Simulation summary

cubic BaTiO3 in Pm-3m, -0.8% uniaxial strain along [110]
functional: PBE
ρ: 5.954 g/cc
average nearest-neighbor distance: 2.173 Å
minimum first-shell coordination distance d_min of O: 2.007 Å
longest O–neighbour distance in the first coordination sphere: 2.019 Å
mean transverse strain ε_trans: 0.195 %
measured: unstrained BaTiO3 (cubic perovskite, Pm-3m): density 6 g/cm³